Simulation summary

α-quartz SiO2, B substitutional on Si paired with a H interstitial, charge -1, spin 1/2, about C1 symmetry, nucleus: O with 2 Si at 1.61 Å, 2.43 Å from the atom with the most spin
functional: HSE06 hybrid DFT
remark: this charge is never the stable one
N_p↑ − N_p↓ in the atom's PAW sphere: 0.015 electrons

HfZrO4 [Pc, no. 7], Si substitutional on Hf, polar orthorhombic phase, Hf and Zr in alternate (001) planes, charge -1, spin 1/2, about C1 symmetry, nucleus: O with 1 Si at 1.69 Å and 2 Zr at 2.09 to 2.27 Å, 1.69 Å from the atom with the most spin
functional: HSE06 hybrid DFT
N_p↑ − N_p↓ in the atom's PAW sphere: 0.028 electrons

beta-Si3N4 [P63/m, no. 176], H interstitial paired with a H interstitial, charge -1, spin 1/2, about Cs symmetry, nucleus: N with 3 Si at 1.71 to 1.75 Å, 1.75 Å from the atom with the most spin, mean of 2 alike, the higher in isotropic coupling's size of 2 such
functional: HSE06 hybrid DFT
remark: this charge is never the stable one
N_p↑ − N_p↓ in the atom's PAW sphere: 0.015 electrons

monoclinic HfO2 [P21/c], Mn on Hf's site, charge +2, spin 5/2, about C1 symmetry, nucleus: O with 1 Mn at 2.01 Å and 3 Hf at 2.21 to 2.58 Å, 2.01 Å from the atom with the most spin
functional: HSE06 hybrid DFT
N_p↑ − N_p↓ in the atom's PAW sphere: 0.068 electrons